r2SCAN+rVV10 run on cubic GaN(110)/orthorhombic SrCaSi(100) interface finished: work of separation W_sep = 1.59 J/m², minimum distance across the interface d_min = 2.22 Å, interfacial dipole = 2.47 eV